Calculated properties

PBEsol ΔSCF on r2SCAN+rVV10 geometries run on hydroxylated (0001) surface of α-Al2O3 with a bridging OH density of 15.3 nm⁻², N atom (in C2H7NSi; bonded to 2 C and Si; accepting an H bond from O) of the adsorbed product of the step O-H* + O-SiH(NMe2)2* → (O)2SiH(NMe2)* + HNMe2 (earlier: SiH(NMe2)3 binds at O-H and loses NMe2 as HNMe2), adsorbate coverage of 0.73 per nm² (remark: not checked against measurements; the product may have lower forms) finished: core-level N 1s binding-energy shift (relative to N bonded to 2 C and Si in gaseous SiH(NMe2)3) = -1.29 eV
PBEsol ΔSCF on r2SCAN+rVV10 geometries run on amorphous HfO2 surface with F at an areal density of 6.7 atoms/nm², N atom (bonded to H and 2 C, and to Hf of the surface; donating an H bond to F) of intact adsorbed HNMe2, adsorbate coverage of 0.84 per nm² (remark: not checked against measurements; one small patch, and a learned potential made the glass; the surface is metastable, as it has a lower form; a bond of the surface opens) finished: core-level N 1s binding-energy shift (relative to N bonded to H and 2 C in gaseous HNMe2) = 0.87 eV
r2SCAN ΔSCF on r2SCAN+rVV10 geometries run on beta-Si3N4 (0001) (clean surface), N atom (bonded to 2 C and Zr) of intact adsorbed Zr(NMe2)4, adsorbate coverage of 0.67 per nm² (remark: not checked against measurements; the surface is metastable, as it has a lower form; partly dissociated, with a bond stretched by over 18%) finished: core-level N 1s binding-energy shift (relative to N bonded to 2 C and Zr in gaseous Zr(NMe2)4) = 0.56 eV, initial-state part of the N 1s shift (relative to N bonded to 2 C and Zr in gaseous Zr(NMe2)4) = 1.66 eV, final-state (screening) part of the N 1s shift (relative to N bonded to 2 C and Zr in gaseous Zr(NMe2)4) = -1.10 eV